First-principles data

Within optB88-vdW//r2SCAN+rVV10, tetrakis(dimethylamido)hafnium adsorbed on a full inhibitor layer of HCOOH (bound by HCOOH + OH* → CHO2* + H2O; 6.7 per nm²), less one molecule per cell, on a-HfO2 with an OH site density of 6.7 sites/nm² (slab cell with a surface area of 1.19 nm²) (remark: not checked against measurements; one patch of a glass that a learned potential made) is found to have a molecular ΔE_ads (negative for binding) of -1.41 eV.